r2SCAN meta-GGA gives the point defect Li_Zn in O12 Si3 W1 Zn3 in R3, #146 (1 out of 6) a substitution energy of 0.81 eV.

DFT (PBEsol) predicts that the point defect Br_Te in zinc-blende BeTe (1 out of 27) (remark: doubtful) has a substitution energy of 1.19 eV.

DFT (PBEsol) predicts that the point defect Sn_P in Ca1 O8 P2 Sr2 in R-3m, #166 (1 out of 8) has a substitution energy of 8.07 eV.

optB88-vdW predicts that Cl substituting for Se (site 2 of 3) in ZrPt2S3Se3 in P3m1 (1 in 12) (remark: doubtful: it includes the strain energy of another functional's geometry) has a substitution energy of 0.33 eV.

DFT (PBEsol) predicts that the point defect Hf_Ta in Ge6 Nb2 Ta1 in C222, #21 (1 out of 4) has a substitution energy of -0.69 eV.

PET-OMat-S (machine-learned potential) predicts that the point defect Br_Se in Cd7 S5 Se2 in I-4m2, #119 (1 out of 4) has a substitution energy of 0.27 eV.

AM05 gives the point defect Ir_Co in Co1 Ta2 in I4/mcm, #140 (1 out of 8) (remark: doubtful: it includes the strain energy of another functional's geometry) a substitution energy of -0.39 eV.

PET-OMat-S+D3(BJ) (machine-learned potential) gives the point defect Cd_Zn (site 1 of 2) in In2 S5 Zn2 in R3m, #160 (1 out of 8) a substitution energy of 0.39 eV.

HSE06 hybrid DFT predicts that the point defect Pt_Si in O2 Si1 in P6_322, #182 (1 out of 12) has a substitution energy of 11.89 eV.

r2SCAN meta-GGA gives the point defect Pb_Ga (next to 12 Ga) in Ga7 Hf1 in Fm-3m, #225 (1 out of 28) a substitution energy of 0.66 eV.

PET-MAD-S 1.6 (machine-learned potential) gives In substituting for Au in AuAg3 in I4/mmm (1 in 8) a substitution energy of 0.07 eV.

r²SCAN+D3(BJ) predicts that the point defect C_O in La5 O1 Sn3 in P6_3/mcm, #193 (1 out of 4) has a substitution energy of 5.38 eV.